cubic BN (space group F-43m), (V_B–Si_B) defect complex, charge state +1, Cs symmetry by HSE06 at r²SCAN's lattice (remark: the ground state's spin is unsure) -> mean distance from Si to 4 N neighbours (for the defect's Si) 1.684 Å